{"compound": "ordered Zr0.8Ti0.2C", "space_group": "R-3m, no. 166", "method": "GGA-PBEsol", "energy of formation [eV/atom]": -0.88}